Simulation summary

orthorhombic barium titanium oxide / HSE06 / computed energy gap 3.75 eV [lab value: BaTiO3 (perovskite, P4mm): band gap = 3.3 eV (approximate)]
magnesium thioindate (Pnma) / r2SCAN / formation energy per atom -0.99 eV per atom
Cr₃Gd₂O₁₂ (Pba2) / r2SCAN / density 4.16 g/cm^3 / energy relative to competing phases -84 meV atom⁻¹ / cohesive energy Ec 5.55 eV per atom
Cs₂B₃C₁₃ (P6/mmm) / r2SCAN / formation energy per atom -0.12 eV per atom